Crystal & Symmetry & Method & Result \\
\hline
MnCu5Al6 & Immm & r2SCAN meta-GGA & per-atom electron population of the occupied Mn(3d) states 6.1; occupied Mn 3d band centre relative to E_F -2.12 eV; per-atom electron population of the occupied Cu(3d) states 9.7; occupied Cu 3d band centre relative to E_F -4.38 eV; per-atom electron population of the occupied Al(3p) states 2.5; occupied Al 3p band centre relative to E_F -4.63 eV \\
Rh5Ir3 & Pmm2 & r2SCAN meta-GGA & per-atom electron population of the occupied Rh(4d) states 8.1; occupied Rh 4d band centre relative to E_F -3.17 eV; per-atom electron population of the occupied Ir(5d) states 7.8; occupied Ir 5d band centre relative to E_F -3.89 eV \\
LaFeGa6 & P4/mmm & r2SCAN meta-GGA & per-atom electron population of the occupied La(5d) states 2.1; occupied La 5d band centre relative to E_F -2.72 eV; per-atom electron population of the occupied La(4f) states 0.2; occupied La 4f band centre relative to E_F -1.41 eV; per-atom electron population of the occupied Fe(3d) states 6.8; occupied Fe 3d band centre relative to E_F -2.56 eV \\
Cu2ZrIn & Fm-3m & r2SCAN meta-GGA & per-atom electron population of the occupied In(5p) states 2.8; occupied In 5p band centre relative to E_F -3.47 eV \\
ordered BeSn0.5Ge0.5As2 & I-4 & r2SCAN meta-GGA & per-atom electron population of the occupied Sn(5s) states 1.3; VBM-referenced center of mass of the occupied Sn 5s partial DOS -7.87 eV; per-atom electron population of the occupied Sn(5p) states 2.2; per-atom electron population of the occupied Ge(4s) states 1.3; VBM-referenced center of mass of the occupied Ge 4s partial DOS -9.31 eV; per-atom electron population of the occupied Ge(4p) states 2.4 \\
Na4Np3ZrS8 & R-3m & r2SCAN meta-GGA & per-atom electron population of the occupied Np(6d) states 2.0; per-atom electron population of the occupied Np(5f) states 4.2; occupied Np 5f band centre relative to E_F -1.33 eV; per-atom electron population of the occupied Zr(4d) states 2.7; per-atom electron population of the occupied S(3p) states 4.8; occupied S 3p band centre relative to E_F -4.14 eV \\
RaLa2Br8 & C2/m & r²SCAN+rVV10 & per-atom electron population of the occupied La(5d) states 1.6; per-atom electron population of the occupied La(4f) states 0.2; VBM-referenced center of mass of the occupied La 4f partial DOS -1.27 eV; per-atom electron population of the occupied Br(4p) states 5.5; VBM-referenced center of mass of the occupied Br 4p partial DOS -1.61 eV \\
CFTS & P-42m & r2SCAN meta-GGA & per-atom electron population of the occupied Cu(3d) states 9.7; occupied Cu 3d band centre relative to E_F -2.24 eV; per-atom electron population of the occupied Fe(3d) states 6.4; occupied Fe 3d band centre relative to E_F -3.27 eV; per-atom electron population of the occupied Sn(5s) states 1.3; occupied Sn 5s band centre relative to E_F -8.96 eV \\
GdAg2Zn3 & P6/mmm & r2SCAN meta-GGA & per-atom electron population of the occupied Gd(5d) states 2.6; occupied Gd 5d band centre relative to E_F -2.06 eV; per-atom electron population of the occupied Gd(4f) states 7.0; occupied Gd 4f band centre relative to E_F -5.78 eV; per-atom electron population of the occupied Ag(4d) states 9.8; occupied Ag 4d band centre relative to E_F -5.43 eV \\
BaIrCuAl5 & Imm2 & r2SCAN meta-GGA & per-atom electron population of the occupied Al(3p) states 2.3; occupied Al 3p band centre relative to E_F -3.30 eV \\
Ti5Si2Bi2 & Cmce & r2SCAN meta-GGA & per-atom electron population of the occupied Ti(3d) states 3.0; occupied Ti 3d band centre relative to E_F -1.67 eV; per-atom electron population of the occupied Si(3p) states 3.1; occupied Si 3p band centre relative to E_F -3.41 eV; per-atom electron population of the occupied Bi(6s) states 1.7; occupied Bi 6s band centre relative to E_F -11.61 eV \\
BaAg2GeAs & I4mm & r2SCAN meta-GGA & per-atom electron population of the occupied Ge(4p) states 3.4; occupied Ge 4p band centre relative to E_F -2.72 eV; per-atom electron population of the occupied As(4s) states 1.8; occupied As 4s band centre relative to E_F -10.82 eV; per-atom electron population of the occupied As(4p) states 4.2; occupied As 4p band centre relative to E_F -2.86 eV \\
CoC2O4·4H2O & P-1 & r²SCAN+U+rVV10 & per-atom electron population of the occupied O(2p) states 4.9; VBM-referenced center of mass of the occupied O 2p partial DOS -4.15 eV \\
BaRhGe & P21/c & r2SCAN meta-GGA & per-atom electron population of the occupied Ba(5p) states 6.0; occupied Ba 5p band centre relative to E_F -13.81 eV; per-atom electron population of the occupied Rh(4d) states 8.6; occupied Rh 4d band centre relative to E_F -2.40 eV; per-atom electron population of the occupied Ge(4s) states 1.6; occupied Ge 4s band centre relative to E_F -8.66 eV \\
Ag2CdSiSe3S & Cm & r²SCAN+rVV10 & per-atom electron population of the occupied Ag(4d) states 9.8; VBM-referenced center of mass of the occupied Ag 4d partial DOS -3.38 eV; per-atom electron population of the occupied Cd(4d) states 10; VBM-referenced center of mass of the occupied Cd 4d partial DOS -8.66 eV; per-atom electron population of the occupied Si(3p) states 2.2; per-atom electron population of the occupied Se(4p) states 4.8 \\
Cu2InF8 & I422 & r2SCAN meta-GGA & per-atom electron population of the occupied Cu(3d) states 9.0; occupied Cu 3d band centre relative to E_F -2.31 eV; per-atom electron population of the occupied In(5s) states 0.4; occupied In 5s band centre relative to E_F -6.29 eV; per-atom electron population of the occupied In(5p) states 0.5; occupied In 5p band centre relative to E_F -4.71 eV \\
VPt2Zn & P4/mmm & r2SCAN meta-GGA & per-atom electron population of the occupied V(3d) states 3.8; occupied V 3d band centre relative to E_F -2.01 eV; per-atom electron population of the occupied Pt(5d) states 9.1; occupied Pt 5d band centre relative to E_F -3.92 eV; per-atom electron population of the occupied Zn(3d) states 10; occupied Zn 3d band centre relative to E_F -7.57 eV \\
PbGe(BO3)2 & R-3 & r2SCAN meta-GGA & per-atom electron population of the occupied Pb(6s) states 1.9; VBM-referenced center of mass of the occupied Pb 6s partial DOS -4.96 eV; per-atom electron population of the occupied Pb(6p) states 0.8; VBM-referenced center of mass of the occupied Pb 6p partial DOS -3.27 eV; per-atom electron population of the occupied Ge(4s) states 0.6; VBM-referenced center of mass of the occupied Ge 4s partial DOS -9.05 eV \\
Sr3Cu4Ge4 & Immm & r2SCAN meta-GGA & per-atom electron population of the occupied Cu(3d) states 9.7; occupied Cu 3d band centre relative to E_F -3.11 eV; per-atom electron population of the occupied Ge(4s) states 1.6; occupied Ge 4s band centre relative to E_F -8.46 eV; per-atom electron population of the occupied Ge(4p) states 3.6; occupied Ge 4p band centre relative to E_F -2.36 eV \\
SrMgPd & P4/nmm & r2SCAN meta-GGA & per-atom electron population of the occupied Pd(4d) states 9.7; occupied Pd 4d band centre relative to E_F -2.97 eV \\
RbLaTiO4 & P4/nmm & r2SCAN meta-GGA & per-atom electron population of the occupied Rb(4p) states 6.0; VBM-referenced center of mass of the occupied Rb 4p partial DOS -9.33 eV; per-atom electron population of the occupied La(5d) states 1.2; VBM-referenced center of mass of the occupied La 5d partial DOS -1.97 eV; per-atom electron population of the occupied La(4f) states 0.2; VBM-referenced center of mass of the occupied La 4f partial DOS -1.13 eV \\
SrPtBr6 & C2/c & r²SCAN+rVV10 & per-atom electron population of the occupied Pt(5d) states 8.3; VBM-referenced center of mass of the occupied Pt 5d partial DOS -3.48 eV; per-atom electron population of the occupied Br(4p) states 5.4; VBM-referenced center of mass of the occupied Br 4p partial DOS -1.87 eV \\
Y3HfSb4 & P2/c & r²SCAN+rVV10 & per-atom electron population of the occupied Y(4d) states 2.1; per-atom electron population of the occupied Hf(5d) states 2.9; occupied Hf 5d band centre relative to E_F -3.03 eV; per-atom electron population of the occupied Sb(5s) states 1.5; occupied Sb 5s band centre relative to E_F -9.83 eV; per-atom electron population of the occupied Sb(5p) states 3.9 \\
lithium monophosphide & P212121 & r2SCAN meta-GGA & per-atom electron population of the occupied P(3p) states 3.9; VBM-referenced center of mass of the occupied P 3p partial DOS -3.38 eV \\
Ca2AgAl6 & C2/m & r2SCAN meta-GGA & per-atom electron population of the occupied Ag(4d) states 9.7; occupied Ag 4d band centre relative to E_F -5.78 eV; per-atom electron population of the occupied Al(3p) states 2.4; occupied Al 3p band centre relative to E_F -3.20 eV \\
CaCo6Sb4 & P-6m2 & r2SCAN meta-GGA & per-atom electron population of the occupied Co(3d) states 8.0; occupied Co 3d band centre relative to E_F -2.00 eV; per-atom electron population of the occupied Sb(5s) states 1.6; occupied Sb 5s band centre relative to E_F -10.42 eV; per-atom electron population of the occupied Sb(5p) states 3.8; occupied Sb 5p band centre relative to E_F -4.15 eV \\
Rb2AuVSe4 & Fddd & r²SCAN+rVV10 & per-atom electron population of the occupied Rb(4p) states 6.0; VBM-referenced center of mass of the occupied Rb 4p partial DOS -10.86 eV; per-atom electron population of the occupied Au(5d) states 9.5; VBM-referenced center of mass of the occupied Au 5d partial DOS -3.91 eV; per-atom electron population of the occupied V(3d) states 3.8; VBM-referenced center of mass of the occupied V 3d partial DOS -2.39 eV \\
ordered Y3In0.25Ga1.75 & I4/mcm & r2SCAN meta-GGA & per-atom electron population of the occupied Y(4d) states 1.9; occupied Y 4d band centre relative to E_F -1.54 eV; per-atom electron population of the occupied In(5s) states 1.2; occupied In 5s band centre relative to E_F -5.51 eV; per-atom electron population of the occupied In(5p) states 2.5; occupied In 5p band centre relative to E_F -1.46 eV \\
BiAlRuO6 & P42nm & r2SCAN meta-GGA & per-atom electron population of the occupied Ru(4d) states 5.8; VBM-referenced center of mass of the occupied Ru 4d partial DOS -3.54 eV; per-atom electron population of the occupied O(2p) states 4.9; VBM-referenced center of mass of the occupied O 2p partial DOS -3.79 eV \\
Au4In2Bi & C2/c & r2SCAN meta-GGA & per-atom electron population of the occupied Au(5d) states 9.7; occupied Au 5d band centre relative to E_F -4.66 eV; per-atom electron population of the occupied In(5s) states 1.4; occupied In 5s band centre relative to E_F -5.29 eV; per-atom electron population of the occupied In(5p) states 2.0; occupied In 5p band centre relative to E_F -3.86 eV \\
UMn2Al10 & Cmcm & r2SCAN meta-GGA & per-atom electron population of the occupied Al(3p) states 2.1; occupied Al 3p band centre relative to E_F -3.95 eV \\
Na2AgPuBr6 & P21/c & r²SCAN+U & per-atom electron population of the occupied Ag(4d) states 9.9; VBM-referenced center of mass of the occupied Ag 4d partial DOS -2.24 eV; per-atom electron population of the occupied Pu(6d) states 1.9; per-atom electron population of the occupied Pu(5f) states 5.3; VBM-referenced center of mass of the occupied Pu 5f partial DOS -0.76 eV; per-atom electron population of the occupied Br(4p) states 5.5 \\